diffusion of fluorine atoms along the Σ9 coincidence-site-lattice symmetric tilt boundary (221)[1-10] in fcc rhodium / PBEsol (remark: the same calculation in r2SCAN missed its lab check) / F–V pair migration energy along [1-10] (Rh sites): 0.92 eV / F–V pair migration energy along [11-4] (Rh sites): 1.19 eV / interstitial F migration energy along [1-10]: 0.09 eV / interstitial F migration energy along [11-4]: 2.50 eV